compound & case & method & remark & lower end of the Pt–Pt bond-length range [Å] & longest Pt–Pt bond length [Å] & interatomic distance of the Pt-Si bond (substrate to adsorbate) [Å] \\
\hline
adsorbate-free Pt(111) & surface Pt atom (bonded to 9 Pt, and to Si of the adsorbate; 0.1 Å above the adsorbate-free surface's top heavy atom; one of 2 alike) beside the adsorbed product of the step SiH2Cl* → SiH2* + Cl* (earlier: SiH2Cl2 dissociates at its bond to Cl), coverage 0.94 per nm² & r2SCAN+rVV10 & the program warned about the relaxation's electronic state; the product may have lower forms & 2.70 & 2.90 & 2.31 \\